| Compound | Symmetry | System | experimental value | Functional | Remark | Defect formation energy [eV] |
|---|---|---|---|---|---|---|
| HfZrN2O | Cm | neutral V_Hf (site 1 of 3), 30-site supercell, all Δμ = 0 relative to the elemental phases | - | TPSS | doubtful: it includes the strain energy of another functional's geometry | 9.43 |
| Pt-Pd compound PtPd4 | R-3m | neutral V_Pd (next to 12 Pd), 35-atom host supercell, Pd-rich regime | - | PBEsol | - | 1.44 |
| Sn2SeS3 | - | neutral S-on-Sn antisite (next to 4 S and 2 Se) in a sheet, 36-atom cell, from the pure elements | - | PET-OMat-S+D3(BJ) (machine-learned potential) | - | 2.54 |
| Ge2Si | P3m1 | neutral Ge_Si (site 1 of 2), 24-atom host supercell, Ge-rich regime | - | PBE | doubtful | 0.05 |
| GaAlNAs | R3m | neutral N vacancy, 28-atom cell, from the pure elements | - | PBE | doubtful: it includes the strain energy of another functional's geometry | 0.30 |
| W3S5Se | - | neutral V_W (next to 4 S and 2 Se) in a sheet, 27-site supercell, all Δμ = 0 relative to the elemental phases | - | PBEsol | - | 6.63 |
| HfMoS3Te | P3m1 | neutral Te vacancy, 24-atom cell, from the pure elements | - | PBE | doubtful: it includes the strain energy of another functional's geometry | 2.23 |
| Hf3ZrS5Se3 | Cm | neutral Se-on-S antisite (site 2 of 5), 24-atom cell, from the pure elements | - | r2SCAN+D3(BJ)-ATM | doubtful: it includes the strain energy of another functional's geometry | 0.55 |
| Cu3Al | Pmmn | neutral Al vacancy, 32-atom cell, Al-rich | - | PBEsol | - | 2.14 |
| laitakarite (Bi4Se3) | - | neutral Se_Bi (next to 6 Se), 28-atom host supercell, Se-rich regime | - | MACE-MPA-0+D3(BJ) (machine-learned potential) | - | 0.75 |
| Rb2Mg2SbBi | P4mm | neutral Sb_Bi, 24-site supercell, all Δμ = 0 relative to the elemental phases | - | RPBE | doubtful: it includes the strain energy of another functional's geometry | -0.38 |
| fcc Sn | - | neutral V_Sn, 27-site supercell, all Δμ = 0 relative to the elemental phases | Sn (I41/amd): vacancy formation energy 0.51 eV (assignment to single vacancy uncertain) | SevenNet-l3i5 (machine-learned potential) | - | 0.26 |
| MgPb2SSe2 | P-3m1 | neutral H_i, 24-site supercell, all Δμ = 0 relative to the elemental phases | - | PBEsol | doubtful: it includes the strain energy of another functional's geometry | 1.40 |
| ordered Al0.2Sc0.8N | R-3m | neutral V_Al, 40-site supercell, all Δμ = 0 relative to the elemental phases | - | r²SCAN | - | 8.45 |
| niobium tungsten selenide (NbWSe4) | P-6m2 | neutral V_Se (next to 3 Nb), 24-site supercell, all Δμ = 0 relative to the elemental phases | - | optB88-vdW | doubtful: it includes the strain energy of another functional's geometry | 2.27 |
| Pt3SSe5 | P3m1 | neutral S_Pt (site 1 of 3), 36-site supercell, all Δμ = 0 relative to the elemental phases | - | PET-OMat-S (machine-learned potential) | doubtful: it includes the strain energy of another functional's geometry | 2.55 |
| hafnium niobium carbide (Hf3NbC4) | R-3m | neutral Nb_Hf (site 1 of 2), 32-site supercell, all Δμ = 0 relative to the elemental phases | - | r²SCAN | - | 0.87 |
| ilmenite LiNbO3 | - | neutral Nb_Li, 40-site supercell, all Δμ = 0 relative to the elemental phases | - | PBEsol | - | 2.56 |
| tungsten ruthenium nitride (WRuN2) | P3m1 | neutral N_i, 32-site supercell, all Δμ = 0 relative to the elemental phases | - | PET-OMAD-S (machine-learned potential) | - | 5.06 |
| titanium platinum nickel silicide (Ti2PtNiSi2) | Pmn2_1 | neutral V_Pt, 24-site supercell, all Δμ = 0 relative to the elemental phases | - | r²SCAN | - | 3.09 |
| Ge7C | P-43m | neutral Ge vacancy (next to 4 Ge), 32-atom cell, Ge-rich | - | PBE | doubtful: it includes the strain energy of another functional's geometry | 0.43 |
| In3AlP3As | R3m | neutral V_P, 32-site supercell, all Δμ = 0 relative to the elemental phases | - | r2SCAN+D3(BJ) | doubtful: it includes the strain energy of another functional's geometry | 3.33 |
| titanium sulfide (TiS2) | P-3m1 | neutral O_i, 27-atom host supercell, S-rich regime | - | LDA | doubtful: it includes the strain energy of another functional's geometry | -0.80 |
| ordered CdS0.5Se0.5 | Pm | neutral S_Se (site 4 of 4), 32-site supercell, all Δμ = 0 relative to the elemental phases | - | PBE | - | -0.06 |